[DFT-PBEsol] Ti vacancy on Al/Ti-terminated D022 Al3Ti(112), bulk-truncated surface (remark: the same calculation in r2SCAN missed its lab check on pure metals' adatoms; uses lower magnetic states in which it wasn't relaxed; this ideal face wouldn't be stable in equilibrium): migration barrier (along [11-1]) = 4.24 eV
[r²SCAN+rVV10] a-SiO₂ (1 OH per 6 Si, Si₃₆O₇₅H₆ supercell), one H2 molecule, static structure, most stable location in one simulation box, center-to-nearest-atom distance in undisturbed glass: 2.58 Å, shortest H···H contact: 2.48 Å (remark: the glass is a bond-switching model): harmonic wavenumber of the guest with the glass held still (highest mode) = 4350 cm-1, harmonic wavenumber of the guest with the glass held still (2nd highest mode) = 330 cm-1, harmonic wavenumber of the guest with the glass held still (3rd highest mode) = 260 cm-1, harmonic wavenumber of the guest with the glass held still (4th highest mode) = 190 cm-1, harmonic wavenumber of the guest with the glass held still (5th highest mode) = 130 cm-1
[LAK on r²SCAN geometries] low-density a-InGaZnO₄ (ρ = 4.75 g/cm³), O atom (bonded to 2 In and 1 Ga; 3.78 Å from the defect) at interstitial H (charge -1; as H on metal; nearest metals In at 1.7 Å, Zn at 2.8 Å, Ga at 3.6 Å and Ga at 3.8 Å) (remark: such values missed their lab check; a learned potential made the glass; usually not the lowest form at this charge): quadrupole coupling C_Q of ¹⁷O = 4.08 MHz
[rev-vdW-DF2] conversion of surface-bound Me-amd and H₂O into surface-bound HMe-amd and OH on ruthenium (0001), HMe-amd: N,N'-dimethylacetamidine, Me-amd: N,N'-dimethylacetamidinate: O-H distance in the transition state (breaking bond) = 1.22 Å, N-H distance in the transition state (forming bond) = 1.29 Å, magnitude of the transition state's imaginary frequency (rigid slab) = 870 cm-1, net Bader charge on the adsorbate in the transition state = -0.60 e, zero-point correction to the forward barrier = -0.09 eV
[ωB97X-D3(BJ)] gaseous Al(iPr)Cl2⁺, doublet, cation of: dichloro(isopropyl)aluminium: Hirshfeld charge on the Al atom = 0.63 e, Hirshfeld charge on the isopropyl ligand = 0.54 e, Hirshfeld charge on each Cl atom = -0.09 e, Hirshfeld spin population on the Al atom = 0.14, Hirshfeld spin population on the isopropyl ligand = 0.79, Hirshfeld spin population on each Cl atom = 0.03
[optB88-vdW//rev-vdW-DF2] *MoOCl₄ → *MoCl₄ + *O on Mo(110) predosed with boron to 23.2 atoms nm⁻², slab area 1.12 × 10⁻¹⁴ cm² per cell (remark: the same calculation in rev-vdW-DF2 missed its lab check on clean surfaces' barriers; an earlier saddle may be higher): energy of the transition state relative to the gas-phase reactant = -1.14 eV
[r²SCAN on HSE06 geometries] beta-Ga2O3 (C2/m), C on O's site, charge +3, spin 1/2, on the O site with 3 Ga at a mean 1.91 Å, about C1 symmetry, nucleus: O with 1 C at 1.40 Å and 2 Ga at 1.95 to 2.04 Å, 1.4 Å from the atom with the most spin (remark: this charge is never the stable one; in a test radical the isotropic part was over 25% off the all-electron value): isotropic ¹⁷O hyperfine coupling a = -34.6 MHz, axial ¹⁷O hyperfine coupling b (A∥ = a + 2b) = -16.2 MHz
[DFT-r2SCAN] amorphous In-Ga-Zn oxide (In:Ga:Zn = 5:1:3), O atom (bonded to 2 In and 2 Zn; 3.31 Å from the defect) at an O vacancy holding one H (charge +1; as H on metal; the missing O was bonded to 1 Ga and 2 Zn; nearest metals Ga at 1.9 Å, Zn at 2.0 Å, Zn at 2.3 Å, In at 3.0 Å and Ga at 3.4 Å) (remark: not checked against measurements; a learned potential made the glass; without the cell's charged background, about 0.2 eV higher per unit of positive charge; with the core hole its sign may differ): initial-state O 1s binding-energy shift (relative to its element's mean in the defect-free film) = 0.08 eV, initial-state O 1s binding-energy shift (relative to the same atom without the defect) = 0.08 eV
[r²SCAN on HSE06 geometries] h-BN (P6₃/mmc, #194), H interstitial (Hᵢ), at the measured lattice, charge 0, spin 1/2, about C3v symmetry, nucleus: B with 1 H at 1.37 Å and 3 N at 1.48 Å, 1.37 Å from the atom with the most spin (remark: this charge is never the stable one; in a test radical the isotropic part was over 25% off the all-electron value): isotropic ¹¹B hyperfine coupling a = -27.2 MHz, axial ¹¹B hyperfine coupling b (A∥ = a + 2b) = 8.05 MHz
[PBEsol + Boltzmann transport] alpha-Pt₂Si (remark: the same calculation in r2SCAN missed its lab check): phonon-limited resistivity at 373 K (along a) = 6.01 μΩ cm, phonon-limited resistivity at 373 K (along c) = 4.31 μΩ cm, phonon-limited resistivity at 373 K (averaged over directions) = 5.31 μΩ cm
[r²SCAN+rVV10 on rev-vdW-DF2 geometries] unmodified WO₃(001) in the monoclinic phase, ordered monolayer of the sulfonic acid C18H38O3S (R-SO3H → RSO3* + H*, R = octadecyl, H* on a surface anion) (remark: this kind of calculation missed its lab check; at one density or more, protons moved, so the layer isn't quite the equation's product): packing density with the lowest energy per molecule (out of 1.84 and 3.69) = 3.69 molecules/nm²
[ωB97M-V/SMD//B3LYP-D4] wet-etch step in which HF and H₃O⁺ in water jointly break the Si-O bond of the SiO₂ cluster model Si(OH)₃-OSi(OH)₃, explicit solvation by 3 extra waters, 1 molar etchant in preassociated form, associative channel, distinct from the lowest channel identified (remark: this method missed its lab check): Gibbs energy barrier at 25 °C (largest rise from the reactants or any minimum reached first) = 58.6 kJ/mol
[optB88-vdW//rev-vdW-DF2] surface reaction CH₃CC_ads → CH₂CC_ads + H_ads on single-crystal Cu(111) (remark: the same calculation in rev-vdW-DF2 missed its lab check): activation barrier from the adsorbed reactant = 1.50 eV
[LAK on r²SCAN geometries] In-Zn-O in the amorphous phase (In:Zn at. ratio 1:2), Zn atom (bonded to 4 O at 1.95 to 2.00 Å) (the higher in coupling of 2 such), undefected host, quenched structure no. 1 (remark: such values missed their lab check; a learned potential made the glass; the sign means little, as η is near 1): quadrupole coupling C_Q of ⁶⁷Zn = 10.9 MHz
[ωB97X-D3(BJ)] gaseous SiMe⁻, triplet, anion of: methylsilicon: zero-point energy = 0.942 eV, lowest harmonic wavenumber = 586 cm-1, highest harmonic wavenumber = 3061 cm-1
[DD-PBE0 on HSE06 geometries] sinoite (Si₂N₂O), O vacancy (V_O), charge -1, spin 1/2, about C1 symmetry, nucleus: Si with 3 N at 1.79 to 1.83 Å and 1 Si at 2.38 Å, 2.38 Å from the atom with the most spin: net spin on the atom (in its Voronoi cell) = 0.263 electrons
[rev-vdW-DF2] CoSi (P213), (210) surface, outer planes as cut: CoSi/CoSi/CoSi/Si at depths of 0.0/1.4/1.6/1.7 Å (remark: not checked against measurements): surface energy = 2.91 J/m²
[ωB97M-V//ωB97X-D3(BJ)] gaseous InCl2(NHMe2), name: dichloro(dimethylamine)indium (remark: not checked against measurements): adiabatic electron affinity = 2.67 eV
[r²SCAN with HSE06 band edges] trigonal LiNbO₃, substitutional Ru impurity at the Nb site (Ru_Nb), at the chemical-potential limit giving the lowest formation energy, Δμ(Ru) = -1.39 eV, Δμ(Nb) = -7.72 eV (elemental references) (remark: not checked against measurements): formation energy with Fermi level at valence band top (charge -3) = 11.24 eV, formation energy with Fermi level in mid gap = 0.61 eV
[ωB97M-V/SMD//B3LYP-D4] reaction in water in which peracetic acid oxidizes the Si–Si bond of SiH₂(OH)–Si(SiH₃)₃ (a molecular model of silicon), 3 extra explicit H2O, [etchant] = 1 M, multistep oxidation, not the lowest path found (remark: this method missed its lab check): Gibbs energy barrier at 25 °C (largest rise from the reactants or any minimum reached first) = 79.2 kJ/mol
[r²SCAN+rVV10] α-cristobalite SiO₂(101) with 4.9 Q3 silanols (single Si-OH) per nm², reaction O-H* + Mo(NtBu)2(NMe2)2 → O-Mo(NtBu)2(NMe2)* + HNMe2 (first ligand exchange), slab model with a 1.63 nm² lateral cell (remark: not checked against measurements): adsorption energy before reaction (negative if bound) = -1.28 eV, reaction energy (from the separated reactants to the separated products) = -1.20 eV, reaction energy (from the separated reactants to the separated products, at the best site found) = -1.37 eV, reaction energy (from the separated reactants to the adsorbed products, before desorption) = -1.77 eV, desorption energy of the gaseous product = 0.57 eV
[LAK] Ru-site La in the Ru(0001)/a-SiO₂/Ru(0001) junction enriched in O by 1.1 atoms/nm², interface 1, 1.2 Å from the electrode's outermost plane, site bonded to 1 O and 9 Ru, 10.5×10¹³ /cm² (remark: one site in one model; the defect moves or rebonds away from this site; not checked against measurements): formation energy at the electrode's Fermi level (against double hcp La and hcp Ru) = -2.19 eV
[PBE0-D3(BJ)//ωB97X-D3(BJ)] reactant complex of the gas-phase abstraction Rh(acac)3 + OH → Rh(CH3C(O)CHC(CH2)O)(acac)2 + H2O, doublet; acac: acetylacetonate (remark: not checked against measurements): enthalpy at 298 K relative to the separated reactants = -45.2 kJ/mol
[B2GP-PLYP-D3(BJ)//ωB97X-D3(BJ)] gas-phase dissociation HfCl(OMe)3 → Hf(OMe)3 + Cl (remark: not checked against measurements): bond dissociation energy at 0 K = 5.44 eV
[scalar-relativistic PBE0] Al + Hf system (two neutral atoms in free space), zero of energy at infinitely separated atoms, lowest electronic state obtained (remark: not checked against measurements): interaction energy (0.6 Å apart) = 732.8 eV, interaction energy (0.7 Å apart) = 427.2 eV, interaction energy (0.8 Å apart) = 267.0 eV
[r²SCAN+rVV10] MoO2Cl2 adsorbed on Si(100)-(2×1), with one F on each dimer atom, coverage 0.85 per nm², intact (remark: not checked against measurements; a bond of the surface opens): adsorption energy (negative if bound) = -0.85 eV
[ωB97X-D3(BJ)] gaseous BF3(thf), name: trifluoro(tetrahydrofuran)boron: shortest B-F distance (center to ligand) = 1.364 Å, longest B-F distance (center to ligand) = 1.376 Å, B-O distance = 1.645 Å, smallest F-B-F angle = 114 degrees, largest F-B-F angle = 116 degrees, smallest F-B-O angle = 103 degrees
[B2GP-PLYP-D3(BJ)//ωB97X-D3(BJ)] gas-phase dissociative ionization e⁻ + AlMe2(NH2) → AlMe2⁺ + NH2 + 2 e⁻ (remark: not checked against measurements): thermochemical threshold energy at 0 K = 10.75 eV
[DFT-r2SCAN] tetragonal YCu₂Si₂ (I4/mmm, #139), r²SCAN geometry: product ρλ of resistivity and mean free path (constant mean free path, along a) = 17.2 ×10⁻¹⁶ Ω m², product ρλ of resistivity and mean free path (constant mean free path, along c) = 14.2 ×10⁻¹⁶ Ω m², product ρλ of resistivity and mean free path (constant mean free path, from the conductivity's mean over directions) = 16.0 ×10⁻¹⁶ Ω m²
[r²SCAN+rVV10] a free-standing (101) film of 8 cation layers cut from polar orthorhombic (Pca21) ZrO2, polar axis c, 1×2 cell, with 3 × (F⁻ added on the positive face and O replaced by F on the negative face) per 74 Å² cell (remark: not checked against measurements): mean cation Bader charge in cation layer 7 (counted from the polarization's positive face) = 2.68 e, mean cation Bader charge in cation layer 8 (counted from the polarization's positive face) = 2.63 e
[PBEsol on r²SCAN+rVV10 geometries] rutile cell of 16 TiO₂ formula units with 1 Ti replaced with Al and 1 Li inserted interstitially, most stable configuration found, cell and ions fully relaxed, Cm symmetry, ideal rutile axes (a ≤ b) (remark: this method missed its lab check; the rutile cell can't hold a distortion that may lower it): optical permittivity along a = 6.59, optical permittivity along b = 6.60, optical permittivity along c = 8.00
[ωB97M-V//r²SCAN+rVV10] amorphous Si₃N₄ film surface with NH₂ and NH site densities of 4.3 and 4.3 nm⁻², respectively, (benzene)(1,3-cyclohexadiene)ruthenium adsorbed, 1.16 nm² of surface per supercell (remark: not checked against measurements; one patch of a glass that a learned potential made; the slab has a lower form): molecular adsorption energy (negative if bound) = -1.05 eV